DFT results

We ran DFT (r2SCAN) on AgInSnTe₂Se₂ (P1) and found that its directionally averaged hole effective mass (harmonic mean) is 0.248 m0, its maximum zone-centre phonon frequency ω_max of the modelled cell is 219.6 cm^-1 and its mixing energy relative to AgInSnTe₄ and AgInSnSe₄ in the I-4 structure is 6.475 meV per atom.
We ran DFT (LDA) on TiSiO₄ (Cmmm) and found that its directionally averaged hole effective mass (harmonic mean) is 1.766 m0.
We ran r2SCAN-L on the indium gallium aluminum phosphide InGa₃AlP₅ (Cm) and found that its directionally averaged hole effective mass (harmonic mean) is 0.427 m0.
We ran DFT (PBEsol) on Bi₆O₈S (R-3) (remark: doubtful) and found that its directionally averaged hole effective mass (harmonic mean) is 1.647 m0.